Simulation summary

Calculations on a defect pair of interstitial hydrogen and carbon replacing nitrogen in zincblende BN (charge -1, spin 1/2, about Cs symmetry, nucleus: N with 4 B at 1.55 to 1.56 Å, 3.61 Å from the atom with the most spin, mean of 2 alike) with HSE06 (remark: this charge is never the stable one) yield an isotropic hyperfine parameter A_iso of ¹⁴N of 16.0 MHz, a ¹⁴N anisotropic hyperfine constant b (A∥ = a + 2b) of 0.47 MHz, a ¹⁴N quadrupole coupling constant e²qQ/h of -0.28 MHz, an asymmetry parameter η of 0.05, an integrated spin magnetization in the atom's Voronoi volume of 0.012 electrons and an integrated s spin density inside the atomic PAW sphere of 0.005 electrons.
Calculations on a defect pair of titanium replacing silicon and aluminum replacing silicon in β-Si₃N₄ (charge 0, spin 1/2, about C1 symmetry, nucleus: N with 2 Si at 1.77 Å and 1 Al at 1.90 Å, with the most spin) with DD-PBE0 on HSE06 geometries yield an isotropic hyperfine parameter A_iso of ¹⁴N of 24.1 MHz, a ¹⁴N anisotropic hyperfine constant b (A∥ = a + 2b) of 34.3 MHz, a ¹⁴N quadrupole coupling constant e²qQ/h of 3.99 MHz and an integrated spin magnetization in the atom's Voronoi volume of 0.691 electrons.